First-principles data

chalcopyrite GaCuSe2, interstitial Ga (Ga_i) | r2SCAN with HSE06 band edges | zero phonon line (electron capture at charge +2) 1.17 eV | relaxation energy (electron capture at charge +2) 0.14 eV | mean phonon energy (electron capture at charge +2) 18 meV | lower bound on the Huang Rhys factor (electron capture at charge +2) 8.0 | classical barrier to nonradiative capture (electron capture at charge +2) 1.86 eV | emission peak if radiative (electron capture at charge +2) 1.03 eV
Si3N4, Al migration by the interstitial mechanism, β-phase, charge +1 | RPA+ on r2SCAN's orbitals (remark: this method missed its lab check) | migration barrier (along [0 0 1]) 0.44 eV
InAgP2Se6 (P-31c, no. 163) | hybrid DFT (HSE06) | calculated layer band gap 1.87 eV
SrB2S4 (P21/c, no. 14), substitutional N impurity at the S site (NS), site 4e at 0.47 0.2 0.06 | r2SCAN with HSE06 band edges | unpaired electrons (charge +1) 0.00 | unpaired electrons (charge 0) 1 | unpaired electrons (charge -1) 0.00
Cr0.75Nb2.25B4 (Immm, no. 71), statistically disordered mixed crystal | DFT (r2SCAN) | mean sizes of spin moments in atomic spheres (Cr) 1.96 μB
Co2TaB (001) (P21/c, no. 14), outermost layer Ta, subsurface B | DFT (r2SCAN) | moment within spheres of topmost atoms (Co) 1.41 μB
BiAsTeSe2 (R3m, no. 160) | r2SCAN+rVV10 | exfoliation energy 21.4 meV/Å² | exfoliation energy 61 meV/atom | layer step in vacuum level 0.63 eV | layer thickness between outermost nuclei 6.83 Å
YbSe2 (111) (P4/nmm, no. 129), outermost layer Yb, subsurface Se | DFT (r2SCAN) | surface energy 0.5 J/m2
trirutile Ta2ZnO6 (110), outermost layer 2 O, subsurface O, from the bulk band edges | hybrid DFT (HSE06) | ionization energy 8.4 eV
corundum (Al2O3), C–Si complex (CO–SiAl) | PBE0 (remark: the host may rearrange around C_O–Si_Al(+7); C_O–Si_Al(+7) may not be converged; C_O(+6) may not be converged) | binding energy (positive if they attract) (C_O(+6) + Si_Al(+1) → C_O–Si_Al(+7)) -2.01 eV
Sr3P14 (P21/c, no. 14), small electron polaron | DFT (r2SCAN) | trapping energy 0.25 eV | level below conduction band 1.18 eV | distortion energy 0.93 eV | hopping barrier 0.25 eV
rhombohedral TaLiO3, He_i migration, net charge 0 | DFT (r2SCAN) | migration barrier (in all three dimensions) 1.10 eV
Mn3GeC (110) (I4/mcm, no. 140), outermost layer Mn, subsurface Mn2C2 and, on the other side, outermost layer Mn2Ge2, subsurface Mn | DFT (r2SCAN) | mean surface energy 1.49 J/m² | mean tensile surface stress averaged over directions 1.4 N/m
Ni1.5Zn0.5P2O7 (C2/m), random alloy | r2SCAN+U | mixing energy -2.5 meV/atom | interaction parameter -0.072 eV per shared site | net spin moment 0.00 μB/atom | density 4.14 g/cm³ | volume above Vegard's law 1.6 %
hexagonal BN, Be–vacancy complex (BeB–VB) | PBE0 (remark: Be_B–v_B can rearrange into a lower defect; v_B can rearrange into a lower defect) | binding energy (positive if they attract) (Be_B(-1) + v_B(0) → Be_B–v_B(-1)) 1.19 eV | binding energy (positive if they attract) (Be_B(-1) + v_B(-1) → Be_B–v_B(-2)) -0.32 eV
Sb2S3 (P-1, no. 2) | hybrid DFT (HSE06) | calculated layer band gap 3.11 eV
Ba5SiO4Br6 (12-1) (C2/c, no. 15), outermost layer Si, subsurface BaOBr2, from the bulk band edges | hybrid DFT (HSE06) | electron affinity 0.5 eV
MnNdPO (101) (P4/nmm, no. 129), outermost layer P, subsurface MnO | DFT (r2SCAN) | surface energy 1.2 J/m2
4H-SiC, C–F complex (CSi–FC) | hybrid DFT (HSE06) | transition level above valence band (0/-1) 2.87 eV | transition level below conduction band (0/-1) 0.27 eV | transition level above valence band (-1/-3) 3.13 eV | transition level below conduction band (-1/-3) 0.01 eV
Pt5Pa (100) (F-43m, no. 216), outermost layer half a layer of Pt, subsurface 2 Pt | DFT (r2SCAN) | outer atoms move out from slab middle (Pt) -0.40 Å
D019 GaMn3, dilute-limit Cu incorporation | DFT (r2SCAN) (remark: it replaces Ga; with a chemical potential of -0.61 eV for the replaced atom) | heat of solution from its element 0.02 eV
SrZr0.25Sn0.75O3 (Pnma), random alloy | hybrid DFT (HSE06) | calculated band gap 4.4 eV
FeCaOSe (110) (Cmc21, no. 36), outermost layer O, subsurface Fe, from the bulk band edges | hybrid DFT (HSE06) | electron affinity 2.6 eV
O3-type FeNaO2 (10-17), outermost layer half a layer of Na, subsurface O | r2SCAN+U | moment within spheres of topmost atoms (O) 0.33 μB | moment within spheres of topmost atoms (Fe) 3.90 μB